Simulation summary

Vacancy-mediated iron diffusion in TaTiN2 (I41/amd) (ordered compound, not a random alloy, X_N–V_N pair (X = migrating atom)) was studied in r²SCAN, where its q_Bader(Fe) at the transition state equals -1.11 e, its Fe magnetic moment at the saddle point equals 0 μ_B, its defect relaxation volume in the saddle-point configuration equals 12.4 Å³, its closest Fe-N contact in the saddle-point configuration equals 1.83 Å, its closest Fe-Ti contact in the saddle-point configuration equals 2.16 Å and its closest Fe-Ta contact in the saddle-point configuration equals 2.24 Å.
Within PBEsol ΔSCF on r2SCAN geometries, W on Mo's site next to a vacancy of S in 2H-MoS2 (P63/mmc) (2H polytype, at the measured lattice, charge 0, atom: W with 5 S at 2.36 to 2.39 Å, part of the defect) (remark: such values missed their lab check, which had only other elements) is found to have a ΔE_B(W 4f) relative to W_Mo (q = 0) of -0.11 eV.
H at an interstitial site in amorphous In-Sc oxide (In:Sc = 5:1 at. ratio) (H attached to In (1.93 Å) and a second In (2.00 Å), 2.42 Å from the closest O, charge state q = -1) was studied in r²SCAN (remark: a learned potential made the glass; this method's wavenumbers just missed their lab check), where its ω_max of H (harmonic) equals 1453 1/cm and its Bader charge of H equals -0.50 e.
An aluminum–germanium defect pair (Al_Zr–Ge_Zr) in monoclinic zirconia (charge 0, spin 1/2, about C1 symmetry, nucleus: O with 4 Zr at 2.13 to 2.29 Å, 2.83 Å from the atom with the most spin) was studied in PBEsol on HSE06 geometries (remark: a lower, rearranged state exists), where its a_iso(¹⁷O) equals -2.01 MHz, its axial component of the ¹⁷O hyperfine tensor, (A∥ − A_iso)/2 equals -3.13 MHz, its ¹⁷O NQCC equals 0.61 MHz and its integrated spin magnetization in the atom's Voronoi volume equals 0.017 electrons.
Within r2SCAN-D4//ωB97X-D3(BJ), the protonolysis reaction Hf(NH2)2I2(g) + NH3(g) → Hf(NH2)3I(g) + HI(g) (remark: the same calculation in ωB97M-V missed its lab check on transition metals' reaction enthalpies) is found to have a reaction enthalpy ΔH_r (298 K) of 77.7 kJ/mol.
The nearest metal to an H on metal at an O vacancy holding one H (charge -1; with two electrons trapped on metals) in In-Ga-O in the amorphous phase (In:Ga at. ratio 2:1) was studied in LAK ΔSCF on r2SCAN geometries (remark: not checked against measurements; a learned potential made the glass; without the cell's charged background, about 0.2 eV higher per unit of positive charge; most sites may ionize in a larger cell; some sites aren't minima in HSE06; some sites include a lasting rearrangement of the glass; most sites are probably less stable than at charge +1), where its average Ga 2p binding energy shift for 15 sites occupied by Ga, with respect to the Ga average in the defect-free film equals -0.23 eV, its lowest Ga 2p chemical shift from the mean gallium binding energy in the defect-free film (15 sites where the atom is gallium) equals -0.61 eV, its shift in Ga 2p core-electron binding energy (ΔCEBE) from the Ga average of the film without defects, maximum of 15 gallium sites equals 0.50 eV, its chemical shift of the Ga 2p binding energy with respect to its average in the defect-free film, averaged over the 5 Ga atoms bound to 3 O and 1 H equals -0.35 eV and its chemical shift of the Ga 2p binding energy with respect to its average in the defect-free film, averaged over the 8 Ga atoms bound to 4 O and 1 H equals -0.12 eV.
Within PBEsol on r2SCAN geometries, vacancy-mediated palladium diffusion in TiRu (Pm-3m) (Ti-site substitutional–vacancy pair, vacancy also on the Ti site) (remark: not checked against measurements; an upper bound; activation energies built on it missed their lab check) is found to have a 3D migration barrier of 2.69 eV and a highest saddle-point energy for solute jumps, relative to the most stable solute–vacancy pair of 2.69 eV.
Within RPBE//rev-vdW-DF2, the elementary step *MoO2Br2 → *MoO2Br + *Br on tetragonal-phase MoSi2(110) with mixed Mo/Si termination (remark: it probably has a faster way to split) is found to have an energy barrier for the surface reaction from the adsorbed initial state of 0.19 eV and a saddle-point energy with respect to the gaseous reactant of -1.95 eV.